{"compound": "cubic GeP2", "space_group": "No. 205", "method": "PBEsol", "average DOS within approximately ±0.4 eV of the Fermi level [states/eV per atom]": 0.261}
{"compound": "Ti2NbNi", "space_group": "P4/mmm", "method": "HISS", "remark": "doubtful: it relaxed to a cell whose proportions differ from the given one's by over 8%", "volume per atom [Å³ per atom]": 15.3}
{"compound": "hexagonal CaBa2Cl6", "space_group": "No. 189", "system": "on the lattice of Ba2SrCl6", "method": "r2SCAN", "remark": "without LO-TO splitting", "ω_max(Γ) [cm⁻¹]": 227}
{"compound": "cubic HfCd6O8", "space_group": "No. 225", "method": "DSH+SOC", "calculated energy gap [eV]": 2.29}
{"compound": "tetragonal ordered AlP0.6Sb0.4", "space_group": "No. 119", "method": "BEEF-vdW", "formation enthalpy [eV per atom]": -0.39}
{"compound": "Cu3AgIn", "space_group": "Cm", "system": "at 10 GPa", "method": "vdW-DF3-opt1", "volume per atom [Å³ per atom]": 13.4}
{"compound": "tetragonal BiNi6V", "space_group": "No. 123", "method": "PBEsol", "frequency of the lowest Γ-point optical mode (negative values denote imaginary frequencies) [cm⁻¹]": 60.74}
{"compound": "tetragonal ordered PbGe0.5Sn0.5", "space_group": "No. 115", "method": "PET-OMAD-S (machine-learned potential)", "bulk modulus B [GPa]": 38}